DFT (LDA) run on GaAl₆P₄As₃ (space group No. 160), neutral H interstitial (Hᵢ), 42-atom simulation cell (remark: doubtful) finished: net spin moment of the cell = 0.002 μB, largest spin moment on one atom = 0.000 μB
mTASK run on Al₂Ge₂O₇ (space group No. 11), Sb replacing Ge (SbGe) (site 1 of 2), site fraction 1/8 finished: net spin moment of the cell = 1 μB, largest spin moment on one atom = 0.303 μB
mBEEF run on In6N4PAs (space group P3m1), C substituting for N (site 3 of 4), 1 in 12 (remark: doubtful) finished: net spin moment of the cell = 0.125 μB, largest spin moment on one atom = 0.046 μB
DFT-r2SCAN run on HfSn3S6Se2 (space group Pm), neutral Se vacancy (site 2 of 2), 24-atom cell (remark: doubtful) finished: net spin moment of the cell = 0.222 μB, largest spin moment on one atom = 0.050 μB
WC run on InAl₃B₂P₆ (space group No. 156), Si replacing Al (SiAl) (site 1 of 3), site fraction 1/9 (remark: doubtful) finished: net spin moment of the cell = 0.240 μB, largest spin moment on one atom = 0.016 μB
r2SCAN+D3(BJ)-ATM run on Mg₂MoInO₆ (magnesium molybdenum indium oxide) (space group No. 146), Ca replacing Mg (CaMg) (site 1 of 2), site fraction 1/8 (remark: doubtful: the cell isn't fully relaxed) finished: net spin moment of the cell = 4 μB, largest spin moment on one atom = 0.689 μB
r2SCAN+D3(BJ)-ATM run on Na₂HSI (space group No. 11), P replacing S (PS), site fraction 1/8 finished: net spin moment of the cell = 1 μB
DFT-PBEsol run on Sc2TiO5 (space group Cmc21), Ca substituting for Sc (site 1 of 2), 1 in 12 finished: net spin moment of the cell = 1 μB, largest spin moment on one atom = 0.438 μB
DSH run on Mg₃Cd₂HgTe₆ (magnesium cadmium mercury telluride) (space group No. 156), Li replacing Hg (LiHg), site fraction 1/4 (remark: doubtful) finished: net spin moment of the cell = 0.000 μB, largest spin moment on one atom = 0.000 μB
DFT-r2SCAN run on Cd₂Zn₂SeTe₃ (space group No. 156), Bi replacing Te (BiTe) (site 2 of 3), site fraction 1/12 (remark: doubtful: the moment doesn't fit the electron count, so bands are partly filled on this k-mesh) finished: net spin moment of the cell = 0.778 μB, largest spin moment on one atom = 0.196 μB
DFT-PBEsol run on CaLa₂HfO₆ (calcium lanthanum hafnium oxide) (space group No. 146), vanadium replacing Hf, site fraction 1/4 finished: net spin moment of the cell = 1 μB, largest spin moment on one atom = 0.762 μB
DFT (LDA) run on rock salt CrN (space group No. 225), Na replacing Cr (NaCr), site fraction 1/16 (remark: not the ground state; doubtful) finished: net spin moment of the cell = 21.56 μB
r2SCAN+rVV10 run on MnBi2Te4 (space group P-1), neutral Mn vacancy (site 2 of 2), 28-atom cell (remark: not the ground state) finished: net spin moment of the cell = 13 μB, largest spin moment on one atom = 4.481 μB
DD-RSH-CAM run on WMo2S3Se3 (space group P3m1), neutral Mo vacancy (next to 3 S and 3 Se), 36-atom cell (remark: doubtful: the moment doesn't fit the electron count, so bands are partly filled on this k-mesh) finished: net spin moment of the cell = 1.5 μB, largest spin moment on one atom = 0.252 μB
DFT-PBEsol run on Li₂PbF₆ (lithium lead fluoride) (space group No. 146), Mn replacing Li (MnLi) (site 1 of 2), site fraction 1/8 finished: net spin moment of the cell = 5.936 μB, largest spin moment on one atom = 2.775 μB
DFT-PBEsol run on InAl₆P₄As₃ (space group No. 160), neutral As monovacancy (VAs) (site 3 of 3), 42-atom simulation cell (remark: doubtful: it relaxed to a cell whose proportions differ from the given one's by over 8%) finished: net spin moment of the cell = 0.624 μB, largest spin moment on one atom = 0.055 μB
DFT-r2SCAN run on BaSc₂Se₄O₁₂ (space group No. 2), Bi replacing Se (BiSe) (site 2 of 2), site fraction 1/8 finished: net spin moment of the cell = 1 μB, largest spin moment on one atom = 0.291 μB
DFT-HSE06 run on CdZnGeO₄ (space group No. 8), neutral Cd monovacancy (VCd) (5-fold site), 28-atom simulation cell finished: net spin moment of the cell = 2 μB, largest spin moment on one atom = 0.561 μB
HISS run on MnN (space group Fm-3m), Br substituting for N, 1 in 16 (remark: not the ground state) finished: net spin moment of the cell = 63.62 μB, largest spin moment on one atom = 3.785 μB
DFT-PBEsol run on NiO (nickel oxide) (space group No. 166), Sc replacing Ni (ScNi), site fraction 1/14 (remark: doubtful: the moment doesn't fit the electron count, so bands are partly filled on this k-mesh) finished: net spin moment of the cell = 1.781 μB, largest spin moment on one atom = 1.291 μB
DFT-r2SCAN run on YAP (YAlO₃), Pb replacing Y (PbY), site fraction 1/8 finished: net spin moment of the cell = 1 μB, largest spin moment on one atom = 0.201 μB
DFT-r2SCAN run on Sr₂RuFeO₆ (strontium ruthenium iron oxide) (space group No. 12), neutral Fe monovacancy (VFe), 40-atom simulation cell finished: net spin moment of the cell = 24 μB, largest spin moment on one atom = 3.966 μB
DFT-r2SCAN run on K2UO4 (space group Cmmm), Nb substituting for U, 25% Nb finished: net spin moment of the cell = 1 μB, largest spin moment on one atom = 0.215 μB
SOGGA run on CsAgPbF6 (space group P312), neutral F vacancy, 27-atom cell finished: net spin moment of the cell = 1 μB, largest spin moment on one atom = 0.523 μB
DFT-r2SCAN run on 2H-Si, substitutional Au atom (AuSi), site fraction 1/48 finished: net spin moment of the cell = 1.001 μB, largest spin moment on one atom = 0.082 μB
DFT-r2SCAN run on LiAcSbH (space group No. 156), neutral Sb monovacancy (VSb), 32-atom simulation cell finished: net spin moment of the cell = 1 μB, largest spin moment on one atom = 0.024 μB
DFT-PBEsol run on InWO₄F (space group No. 12), N replacing O (NO) (site 1 of 3), site fraction 1/16 finished: net spin moment of the cell = 1 μB, largest spin moment on one atom = 0.564 μB
WC run on ZnS (zinc sulfide) (space group No. 156), Sn replacing S (SnS) (site 8 of 8), with 4.17% tin (remark: doubtful) finished: net spin moment of the cell = 0.117 μB, largest spin moment on one atom = 0.054 μB
r2SCAN+D4 run on orthorhombic Ba₂SiO₄, Ga replacing Si (GaSi), site fraction 1/4 finished: net spin moment of the cell = 1 μB, largest spin moment on one atom = 0.300 μB
TM run on SrMn₂F₆ (strontium manganese fluoride) (space group No. 162), neutral F monovacancy (VF), 27-atom simulation cell finished: net spin moment of the cell = 29 μB, largest spin moment on one atom = 4.570 μB
r2SCAN+D4 run on haydeeite (MgH₆Cu₃O₆Cl₂), F replacing O (FO), site fraction 1/18 finished: net spin moment of the cell = 8 μB, largest spin moment on one atom = 0.705 μB
r2SCAN+rVV10 run on stannite Cu2CdSnSe4 (space group I-42m), Ti substituting for Cu, 1 in 10 (remark: doubtful: the moment doesn't fit the electron count, so bands are partly filled on this k-mesh) finished: net spin moment of the cell = 1.75 μB, largest spin moment on one atom = 1.338 μB